compound	space group	system	method	result	measured
cubic CsCdBr3	-	-	r2SCAN meta-GGA	G_Hill 14.26 GPa; Young's modulus (Voigt–Reuss–Hill average) 36.81 GPa; elastic constant C11 52.77 GPa; elastic constant C12 17.69 GPa; elastic constant C44 12.41 GPa; ν_VRH 0.291	CsCdBr3 (P63/mmc): shear modulus 4.5 GPa (G44 = G55, approximate)
Ba2SrZr2SnO9	No. 156	at a pressure of 8 GPa	PET-OMat-S+D3(BJ) (machine-learned potential)	average volume per atom 13.9 Å³ per atom	-